| Compound | Space group | Method | Mean separation ⟨d⟩ between vanadium and its 6 closest neighbors [Å] | Mean separation ⟨d⟩ between tungsten and its 6 closest neighbors [Å] |
|---|---|---|---|---|
| Nb$_4$VW$_3$Al$_4$ | P2/m | r²SCAN | 2.551 | 2.590 |